Calculations on hexagonal LaRhP (112̄0) (No. 194) (t_film = 8.2 Å) with PBEsol yield a workfunction of 3.6 eV.
With r2SCAN+D3(BJ)-ATM, we obtain for the (100) surface of Sr2CdAs2 (Cmc21) (6.6 Å film) an ionization energy of 3.9 eV.